Simulation summary

We ran r²SCAN on a 2D slab of WMoTe₄ [Cm] (1 ML) (remark: doubtful: it includes the strain energy of another functional's geometry) and found that its ΔEf is -0.2 eV per atom.